Calculated properties

SevenNet-l3i5 (machine-learned potential) gives SmLuSi [#139] (remark: without LO-TO splitting) a top zone-centre optical mode of 227 cm^-1.
DFT-LDA predicts that ordered Cs0.5Rb0.5HCl2 [#97] (under an applied pressure of 1.5 GPa) has a harmonic average of the effective mass of holes over crystal directions of 1.241 m_e.
DFT (PBEsol) gives HfWO5 [#12] (Cm chemical order, 86% hetero-pairs) an average volume per atom of 14 Å³/atom.
hybrid DFT (HSE06) gives LaFe [#63] (in the unit cell of LaPd) a calculated energy gap of 0.0 eV.
HISS+SOC gives Ag2NiAu [P4/mmm] (at 4.5 GPa) an average volume per atom of 15 Å³/atom.
DFT-LDA gives Ba2InGaO5 [Cm] (+1% biaxial strain in the (001) plane) a harmonic average of the effective mass of holes over crystal directions of 3.735 m_e.
vdW-DF2 gives RuSb [#62] (+1.6% isotropic strain within the (010) plane) a mean density of states in a window of roughly ±0.2 eV centred on EF of 0.983 states/eV per atom, a total energy per atom referenced to zero strain of 4.416 meV/atom and an average in-plane stress (tensile positive) of 2.238 GPa.
DFT (r2SCAN) gives Ti2Nb4Mo8AlAg [#12] (uniaxial [100] strain of +1.6%, laterally clamped) an average nearest-neighbor distance of 2.731 Å, a smallest first-neighbour distance of aluminum of 2.776 Å and a distance from Al to its farthest first-shell neighbor of 2.792 Å.